{"formula": "Ti4P3", "sg": "I-43d", "case": "neutral N interstitial, 28-atom cell, P-rich", "xc": "BLYP", "remark": "doubtful: it includes the strain energy of another functional's geometry", "formation energy [eV]": 1.70}
{"formula": "ZrZn3(0001) surface", "sg": "No. 194", "case": "4.3 Å film", "xc": "hybrid DFT (HSE06)", "computed band gap [eV]": 0.00}
{"formula": "ScNi2Sb(110) surface", "sg": "No. 225", "case": "4.4 Å film", "xc": "SevenNet-0 (machine-learned potential)", "surface energy [J/m²]": 0.67}
{"formula": "CoCrP2(010) surface", "sg": "No. 11", "case": "6.1 Å film", "xc": "hybrid DFT (HSE06)", "density of states within about 0.2 eV of the Fermi level [states/eV per atom]": 0.201, "spin polarisation near the Fermi level [%]": 42.39, "largest spin moment on one atom [μB]": 2.802}